Calculated properties

Q: What does PBEsol give for the band of the Hf-Cl stretch of Cl bonded to Hf (mixed with the bend of OH bonded to C and Hf; one mode per cell) at the reacting site after the step O-HfCl3* + glycol → O-HfCl2(OCH2CH2OH)* + HCl (earlier: HfCl4 binds at O-H and loses Cl as HCl) on hydroxylated (101) face of α-cristobalite SiO$_{2}$ with 4.9 OH nm⁻² present as single silanols (cell area 1.6 nm²) (remark: another conformer than in r2SCAN+rVV10; the product may have lower forms)?
A: The bond length averaged over the stretching bonds is 2.352 Å.